PBEsol gives a Nb adatom on Ti(0001) (remark: the program warned about an electronic state; functionals disagree on its spin) a distance to the nearest Ti atom (at its lowest site) of 2.27 Å, a height above the clean surface's outermost atom (at its lowest site) of 1.71 Å and a magnitude of its Hirshfeld spin moment (at its lowest site) of 0.68 μB.